Computed values

Crystal; Space group; Theory; Remark; Energy of mixing from HfTeS4 and HfSeS4 in the C2/m structure [meV/atom]
Hf2TeSeS8; P-1; HSE06+D3(BJ); doubtful: the cell and its end members may not have kept one structure; 4.895